DFT results

DFT-HSE06 run on 3C-SiC, chromium substitutional on carbon (remark: this method missed its lab check on levels) finished: emission linewidth at 300 K for electron capture by the +2 charge state = 0.40 eV
scalar-relativistic r²SCAN run on pair of neutral Cu and Os atoms in vacuum, lowest electronic state found, unrestricted calculation (remark: spin-contaminated, so the true ground state's may differ) finished: net number of unpaired spins at a separation of 0.6 Å = 1, net number of unpaired spins at a separation of 1.4 Å = 1
DD-PBE0 run on substitutional N at the O site in a-InGaZnO with In:Ga:Zn = 2:2:1, O site with Ga–O = 1.89 Å and In–O = 2.08, 2.09 Å before defect formation (remark: a learned potential made the glass; not checked against measurements, and a related check on crystals missed; a single hole may be bound too weakly; one site in one model) finished: defect correlation energy U_eff = -1.09 eV
transition-state theory on HSE06-D3(BJ)//r²SCAN+rVV10 with a CCSD(T) cluster correction run on amorphous SiO2 with a surface OH density of 4.1 nm⁻², etch step (*O)2SiF2 + H2O(g) + H2O(g) → (*O)SiF2(OH) + *OH + H2O(g) (H2O breaking the Si-O back bond, with a second H2O as the proton's relay; once the site has reacted with 1 HF), Si site with initial bond lengths Si-F 1.57, 1.58 Å and Si-O 1.60, 1.61 Å, breaking the 1.61 Å bond, 1.45 nm² cell (remark: r2SCAN+rVV10 missed its lab check on barriers; one patch of a glass that a learned potential made; one site of one small amorphous model; the surface is metastable, as it has a lower form) finished: log10(k/s⁻¹) for barrier crossing from the adsorbed state at 25 °C = -7.5, log10(k/s⁻¹) for barrier crossing from the adsorbed state at 250 °C = 0.2, log10(k/s⁻¹) for barrier crossing from the adsorbed state at 600 °C = 4.1
RPBE on rescaled r²SCAN geometries run on Rh (Fm-3m, No. 225), interstitial argon atom, in a 1 bar argon atmosphere, barring compound formation (remark: not checked against measurements; the small cell strains the interstitial, raising its energy) finished: log10 of the argon solubility (atoms per host atom) at 100 °C = -173.7, log10 of the argon solubility (atoms per host atom) at 400 °C = -99.4, log10 of the argon solubility (atoms per host atom) at 800 °C = -65.0
PBEsol + Landauer transport run on Mn at the Σ5 [001] symmetric tilt grain boundary with (310) boundary plane in fcc Cu, sitting substitutionally on Cu positions, solute excess counted as 1.24 solute atoms per nm² (remark: the same calculation in r2SCAN missed its lab check on pure metals' clean boundaries; the functionals differ widely on the added resistance; what a magnetic solute adds depends strongly on the functional; may not be converged) finished: excess specific resistance relative to the clean boundary = 0.029 fΩ m², areal resistance = 0.181 fΩ m², mean reflection coefficient for electrons = 17.2 %, ballistic Landauer conductance per unit area = 0.9503 ×10¹⁵ S/m²
optB88-vdW//PBE0-D3(BJ) run on gas-phase reaction MoOI4 → MoI4 + O (remark: not checked against measurements) finished: ΔH_298K of reaction = 525.0 kJ/mol
PBEsol on HSE06 geometries run on 4H-SiC(1-100) with an overlayer of SiO2, C dangling bond (backed by three Si) (charge 0; spin moment 1 μB; 0.4 Å into the 4H-SiC from the interface; nearest its centre are C at 0.0 Å, Si at 1.8 Å and Si at 1.8 Å) in a stack (remark: atoms' shifts narrowly missed their lab check; one small model of the interface) finished: defect-induced chemical shift of the carbon 1s binding energy (initial state, one atom, lower-valued of 2 environments at 3.0 Å from the defect centre) = -0.01 eV, initial-state ΔBE(C 1s) due to the defect (single atom, higher ΔBE of 2 site types 3.0 Å from defect center) = 0.05 eV, defect-induced initial-state C 1s binding-energy shift averaged over 2 atoms 3.1 Å from the defect center = 0.01 eV, defect-induced initial-state C 1s binding-energy shift averaged over 2 atoms 3.2 Å from the defect center = 0.01 eV, defect-induced initial-state Si 2p binding-energy shift averaged over 3 atoms 3.4 Å from the defect center = 0.01 eV, initial-state contribution to the defect-induced Si 2p binding-energy shift of an atom 3.6 Å from the defect's center = 0.01 eV
r²SCAN+rVV10 run on fluorinated (111)-oriented bixbyite In2O3 surface with 3.4 μ-F per nm², surface O atom (bonded to 4 In; 1.8 Å below the surface's top heavy atom; one of 9 alike) finished: shortest O–In bond length = 2.07 Å, longest O–In bond length = 2.37 Å
DFT-r2SCAN run on wz-GaN with Ti and compensating vacancies on 18.8% and 6.25% of the cation lattice sites, respectively, cell relaxed to zero stress, single Ga36Ti9N48 SQS, lowest-energy polarization inversion path found with no imposed uniformity, 48 f.u. (remark: not checked against measurements) finished: ferroelectric switching energy barrier = 90.9 meV per formula unit
DFT-r2SCAN run on tetragonal (P42/nmc) Hf0.5Zr0.5O2 with Sm on 18.8% of the cation sites and compensating vacancies on 4.69% of the O sites, stress-free, one quasi-random Hf13Zr13Sm6O61 cell (remark: not checked against measurements; the tetragonal cell is distorted, and is tetragonal only on average; nearer to cubic than to tetragonal) finished: ε∞ (mean) = 4.75
transition-state theory on HSE06-D3(BJ)//r²SCAN+rVV10 run on amorphous Al2O3 with 7.2 OH per nm², reaction Mo(CO)6 → Mo(CO)5* + CO at a full inhibitor layer of 2,2,6,6-tetramethyl-3,5-heptanedione (enol) (bound by Hthd + OH* → C11H19O2* + H2O; 1.8 per nm²), 1.11 nm² cell, gas at 10 Pa (remark: not checked against measurements; a structure isn't fully relaxed; from a constrained structure, not a true saddle; one patch of a glass that a learned potential made; the final products' energy is unknown; the slab has a lower form; with estimated vibrations) finished: log10 of the site-normalised net rate (s⁻¹) at 150 °C, parallel reactions not considered = -57.0, log10 of the site-normalised net rate (s⁻¹) at 250 °C, parallel reactions not considered = -46.2, log10 of the site-normalised net rate (s⁻¹) at 350 °C, parallel reactions not considered = -38.8
DFT-HSE06 run on rutile SnO2 (P42/mnm, No. 136), interstitial nickel atom (remark: a lower state may be missing; this method missed its lab check on levels) finished: emission linewidth at 300 K for electron capture by the +3 charge state = 0.71 eV
DFT (LDA) run on wurtzite Al0.75Sc0.25N with O on 6.25% of the anion sites and compensating vacancies on 2.08% of the cation sites, (0001) film at +3% biaxial strain, one quasi-random Al35Sc12N45O3 cell, single domain (remark: not checked against measurements) finished: C11 = 285 GPa, C12 = 127 GPa, C13 = 124 GPa, C33 = 148 GPa, C44 = 116 GPa
ωB97X-D3(BJ) run on gaseous Pd(OH)⁺, triplet, cation of: hydroxopalladium finished: Hirshfeld charge q(Pd) = 0.93 e, Hirshfeld charge on the OH ligand = 0.08 e, Hirshfeld spin density on Pd = 1.22, OH ligand Hirshfeld spin population = 0.78
rev-vdW-DF2//r²SCAN+rVV10 run on SiMe2(NMe2)2 adsorbed on fluorinated monoclinic HfO2(-111), with 18.3 F per nm², adsorbed without dissociation, 0.76/nm² (remark: not checked against measurements; the surface is metastable, as it has a lower form; a bond of the surface opens) finished: Ead (negative values indicate attraction to the surface) = -1.84 eV
ωB97X-D3(BJ) run on gaseous SiBr2⁺, doublet, cation of: dibromosilylene finished: energy of zero-point vibrations = 0.070 eV
r²SCAN+rVV10//rev-vdW-DF2 run on SiH3 on the Ru/Si-terminated CsCl-type RuSi(110) surface (remark: the same calculation in rev-vdW-DF2 missed its lab check) finished: reaction energy of formation from gaseous SiH4 and gaseous H2 = -1.46 eV
r²SCAN+rVV10 run on Al,W-codoped polar orthorhombic Hf0.5Zr0.5O2 (Pca2₁) with 6.25% Al and 3.12% W on the cation sites, zero external stress, one Zr15Hf14Al2WO64 SQS supercell, one domain, index 1 for the long axis and 3 for the polar axis, pointing along P relative to fluorite (remark: not checked against measurements) finished: piezoelectric stress coefficient e33 = -1.95 C m⁻², piezoelectric stress coefficient e31 = -2.75 C m⁻², piezoelectric stress coefficient e32 = -2.04 C m⁻², piezoelectric stress coefficient e15 = -0.46 C m⁻², piezoelectric stress coefficient e24 = 0.73 C m⁻²
r²SCAN ΔSCF on r²SCAN+rVV10 geometries run on clean anatase TiO2(101) surface, O atom (bonded to H and C; donating an H bond to O) of intact adsorbed HCOOH, areal coverage of 0.86 per square nanometer finished: binding energy Eb of the oxygen 1s level with respect to the vacuum level of the surface without adsorbates (calibrated to one measured line) = 539.18 eV, O 1s chemical shift referenced to the substrate's own O 1s line = 3.60 eV, O 1s CLS in the initial-state approximation, relative to the substrate peak = 1.48 eV, O 1s core-level shift from the substrate line (final-state part only) = 2.12 eV
ωB97M-V/SMD//B3LYP-D4 run on the aqueous cleavage of the Zr-N bond of ZrF3-NHZr(OH)3 (a cluster model of the oxidised surface of a nitride of Zr) by water, 3 further explicit waters, in pure water, hydrolysis (remark: this method missed its lab check; includes the metal's uptake of water; the metal may hold too few waters; forms with a further bridge, which can be much lower, were left out) finished: ΔG of the reactant complex vs. separated reactants (25 °C) = -176.6 kJ/mol, relative Gibbs free energy of the Zr–N cleavage TS at 25 °C (separated reactants = 0) = -99.2 kJ/mol, ΔGPC relative to isolated reactants (T = 25 °C) = -214.8 kJ/mol
r²SCAN+rVV10 run on bare RuAl(110), I atom (bonded to 2 Ru and Al of the surface) of reacted TiI4 (split into I3Ti (on Al and Ru) and I (on Al and Ru)), coverage 1.00 per nm² (remark: other products may be lower) finished: I–Ru bond length to the surface = 2.80 Å, I–Al bond length to the surface = 2.82 Å, height h above the top non-H atom of the adsorbate-free slab = 2.3 Å
CCSD(T)//ωB97X-D3(BJ) run on gas-phase dissociative ionization e⁻ + CH2=CMeCOOMe → CH3OCO + CH3CCH2⁺ + 2 e⁻, parent molecule: methyl methacrylate finished: 0 K thermochemical limit for the reaction = 11.95 eV
HSE06 on r²SCAN geometries run on amorphous oxide with a metal composition of In:Ga:Zn = 10:1:1, O vacancy (charge +1; the missing O was bonded to 4 In; nearest metals In at 2.2 Å, In at 2.2 Å, In at 2.3 Å, In at 2.3 Å and In at 3.4 Å) (remark: not checked against measurements; a learned potential made the glass; it may ionize in a larger cell; this form is never the stable one in HSE06) finished: root-mean-square width of the entire electron spin resonance spectrum arising from indium, gallium and hydrogen hyperfine interactions = 175.9 mT, standard deviation of the full EPR spectrum due to In, Ga and H hyperfine splittings excluding the largest-contributing nucleus = 62.9 mT, spin participation number divided by the number of atoms in the cell (N ≈ 180) = 0.088